Simulation summary

- monoclinic ZrO2, Ga–Cl defect pair (GaZr–ClO), charge -1, spin 1/2, on the O site with 3 Zr at a mean 2.09 Å, about C1 symmetry, nucleus: Cl with 1 Ga at 2.34 Å and 2 Zr at 2.51 to 2.54 Å, part of the defect, 2.51 Å from the atom with the most spin: HSE06 (remark: this charge is never the stable one; the isotropic part lacks core polarization; in a test radical the isotropic part was over 25% off the all-electron value) smallest-magnitude principal value of the ³⁵Cl hyperfine tensor -0.23 MHz, intermediate-magnitude principal value of the ³⁵Cl hyperfine tensor -1.44 MHz, largest-magnitude principal value of the ³⁵Cl hyperfine tensor -1.84 MHz